Simulation summary

We ran DFT (PBEsol) on Mg4Cd3O7 (I4/mmm) and found that its elastic constant C13 is 98.87 GPa, its elastic constant C33 is 230.8 GPa, its elastic constant C44 is 68.74 GPa, its Poisson's ratio (Hill average) is 0.296, its longitudinal speed of sound in a polycrystal is 6.468 km/s and its transverse speed of sound in a polycrystal is 3.480 km/s. When Au3Zn (P4/mmm) is calculated with DFT (PBEsol), the elastic constant C13 is 155.3 GPa, the elastic constant C33 is 163.8 GPa, the elastic constant C44 is 45.56 GPa, the Drude plasma energy (mean over directions) is 8.496 eV, the Drude plasma energy (in the basal plane) is 8.509 eV and the Drude plasma energy (along c) is 8.471 eV. When rhombohedral GaCdAsS (R3m) is calculated with DFT-LDA, the elastic constant C13 is 45.28 GPa, the elastic constant C33 is 133.5 GPa, the elastic constant C44 is 24.87 GPa, the Poisson's ratio (Hill average) is 0.317, the longitudinal speed of sound in a polycrystal is 4.648 km/s and the transverse speed of sound in a polycrystal is 2.407 km/s. When tetragonal PdTa (P4/mmm) is calculated with BEEF-vdW, the elastic constant C13 is 138.0 GPa, the elastic constant C33 is 314.8 GPa, the elastic constant C44 is 110.4 GPa, the Poisson's ratio (Hill average) is 0.339, the longitudinal speed of sound in a polycrystal is 4.509 km/s and the transverse speed of sound in a polycrystal is 2.226 km/s. When tetragonal Ga2BaO4 (I41/a) is calculated with HSE06 hybrid DFT, the elastic constant C13 is 103.3 GPa, the elastic constant C33 is 257.6 GPa, the elastic constant C44 is 18.68 GPa, the Poisson's ratio (Hill average) is 0.393, the longitudinal speed of sound in a polycrystal is 4.956 km/s and the transverse speed of sound in a polycrystal is 2.085 km/s. We ran DFT (PBEsol) on rhombohedral ZnMgLi2N2 (R3m) and found that its elastic constant C13 is 63.99 GPa, its elastic constant C33 is 203.0 GPa, its elastic constant C44 is 103.5 GPa, its Poisson's ratio (Hill average) is 0.192, its longitudinal speed of sound in a polycrystal is 7.843 km/s and its transverse speed of sound in a polycrystal is 4.845 km/s. When tetragonal InAgSiS4 (I-4) is calculated with DFT (PBEsol), the elastic constant C13 is 27.54 GPa, the elastic constant C33 is 52.34 GPa, the elastic constant C44 is 26.20 GPa, the Poisson's ratio (Hill average) is 0.259, the longitudinal speed of sound in a polycrystal is 3.947 km/s and the transverse speed of sound in a polycrystal is 2.250 km/s. We ran DFT (PBEsol) on tetragonal Ni5Fe4 (I4/mmm) and found that its elastic constant C13 is 185.7 GPa, its elastic constant C33 is 260.6 GPa, its elastic constant C44 is 112.2 GPa, its largest spin moment on one atom is 2.643 μB, its Poisson's ratio (Hill average) is 0.340 and its longitudinal speed of sound in a polycrystal is 5.935 km/s. When tetragonal SnCu2Ni (P4/mmm) is calculated with r2SCAN meta-GGA, the elastic constant C13 is 113.7 GPa, the elastic constant C33 is 201.5 GPa, the elastic constant C44 is 65.35 GPa, the Poisson's ratio (Hill average) is 0.337, the longitudinal speed of sound in a polycrystal is 4.829 km/s and the transverse speed of sound in a polycrystal is 2.393 km/s. When rhombohedral CaSrCl2 (R-3m) is calculated with DFT (PBEsol), the elastic constant C13 is 23.48 GPa, the elastic constant C33 is 38.23 GPa, the elastic constant C44 is 6.53 GPa, the Poisson's ratio (Hill average) is 0.370, the longitudinal speed of sound in a polycrystal is 3.912 km/s and the transverse speed of sound in a polycrystal is 1.776 km/s. When hexagonal Na2K4PSb (P-6m2) is calculated with HISS, the elastic constant C13 is 7.74 GPa, the elastic constant C33 is 30.67 GPa, the elastic constant C44 is 9.45 GPa, the Poisson's ratio (Hill average) is 0.241, the longitudinal speed of sound in a polycrystal is 3.819 km/s and the transverse speed of sound in a polycrystal is 2.232 km/s. We ran DFT (PBEsol) on tetragonal Fe5SiAs (P4/mmm) and found that its elastic constant C13 is 189.4 GPa, its elastic constant C33 is 194.0 GPa, its elastic constant C44 is 94.39 GPa, its largest spin moment on one atom is 2.284 μB, its Poisson's ratio (Hill average) is 0.393 and its longitudinal speed of sound in a polycrystal is 5.784 km/s. When BaAl2PbO6 (R-3) is calculated with HISS, the elastic constant C13 is 39.34 GPa, the elastic constant C33 is 191.3 GPa, the elastic constant C44 is 25.79 GPa, the Poisson's ratio (Hill average) is 0.298, the longitudinal speed of sound in a polycrystal is 5.765 km/s and the transverse speed of sound in a polycrystal is 3.092 km/s. We ran DFT (PBEsol) on tetragonal Al4Co5Ge (P4/mmm) and found that its elastic constant C13 is 150.2 GPa, its elastic constant C33 is 265.9 GPa, its elastic constant C44 is 121.9 GPa, its largest spin moment on one atom is 0.551 μB, its Poisson's ratio (Hill average) is 0.283 and its longitudinal speed of sound in a polycrystal is 6.806 km/s. We ran rev-vdW-DF2 on rhombohedral Tl2MgO2 (R-3m) and found that its elastic constant C13 is 14.10 GPa, its elastic constant C33 is 47.60 GPa, its elastic constant C44 is 8.26 GPa and its Poisson's ratio (Hill average) is 0.294. When BaNiAs (P-6m2) is calculated with DFT (PBEsol), the elastic constant C13 is 37.48 GPa, the elastic constant C33 is 108.3 GPa, the elastic constant C44 is 29.87 GPa, the Poisson's ratio (Hill average) is 0.310, the longitudinal speed of sound in a polycrystal is 4.098 km/s and the transverse speed of sound in a polycrystal is 2.149 km/s. We ran DFT (PBEsol) on tetragonal Co3Au4 (I4/mmm) and found that its elastic constant C13 is 165.5 GPa, its elastic constant C33 is 205.3 GPa, its elastic constant C44 is 56.88 GPa, its largest spin moment on one atom is 1.816 μB, its Poisson's ratio (Hill average) is 0.385 and its longitudinal speed of sound in a polycrystal is 3.927 km/s. When trigonal GeAs4STe6 (P-3m1) is calculated with rVV10, the elastic constant C13 is 26.04 GPa, the elastic constant C33 is 46.69 GPa, the elastic constant C44 is 27.11 GPa, the Poisson's ratio (Hill average) is 0.240, the longitudinal speed of sound in a polycrystal is 3.585 km/s and the transverse speed of sound in a polycrystal is 2.098 km/s. When rhombohedral CuAgBa2 (R3m) is calculated with DFT (PBEsol), the elastic constant C13 is 8.79 GPa, the elastic constant C33 is 21.81 GPa, the elastic constant C44 is 5.07 GPa, the Poisson's ratio (Hill average) is 0.303, the longitudinal speed of sound in a polycrystal is 2.394 km/s and the transverse speed of sound in a polycrystal is 1.273 km/s. We ran DFT-LDA on trigonal CaCsSbBr6 (P312) and found that its elastic constant C13 is 9.87 GPa, its elastic constant C33 is 5.41 GPa, its elastic constant C44 is 6.52 GPa, its Poisson's ratio (Hill average) is 0.349, its longitudinal speed of sound in a polycrystal is 1.833 km/s and its transverse speed of sound in a polycrystal is 0.883 km/s. When LaTi2SnC (P4/mmm) is calculated with DFT (PBEsol), the elastic constant C13 is 33.27 GPa, the elastic constant C33 is 199.8 GPa, the elastic constant C44 is 23.73 GPa, the largest spin moment on one atom is 0.274 μB, the Poisson's ratio (Hill average) is 0.300 and the longitudinal speed of sound in a polycrystal is 5.213 km/s. We ran DFT (PBEsol) on rhombohedral RaNa4P2 (R-3m) and found that its elastic constant C13 is 13.45 GPa, its elastic constant C33 is 51.48 GPa, its elastic constant C44 is 16.30 GPa, its Poisson's ratio (Hill average) is 0.239, its longitudinal speed of sound in a polycrystal is 3.975 km/s and its transverse speed of sound in a polycrystal is 2.327 km/s. When tetragonal Zn2Y2AsSbO2 (P4mm) is calculated with DFT (PBEsol), the elastic constant C13 is 43.26 GPa, the elastic constant C33 is 109.7 GPa, the elastic constant C44 is 21.21 GPa, the Poisson's ratio (Hill average) is 0.302, the longitudinal speed of sound in a polycrystal is 4.474 km/s and the transverse speed of sound in a polycrystal is 2.383 km/s. When rhombohedral ThOHI (R-3m) is calculated with vdW-DF2, the elastic constant C13 is 9.93 GPa, the elastic constant C33 is 39.93 GPa, the elastic constant C44 is 6.19 GPa and the Poisson's ratio (Hill average) is 0.270.